Calculated properties

When BaCaPt (Pnma) (wavelength: 633, thickness: 10) is calculated with r2SCAN, the yellowness (b*) is 38, the CIELAB chroma C*$_{ab}$ is 38, the solar-weighted absorptance of a planar surface is 43 %, the luminous transmittance in daylight (10 nm film) is 49 %, the energy width of the hyperbolic regime is 0.00 eV and the absolute reflectance anisotropy between polarizations at 633 nm is 3 points.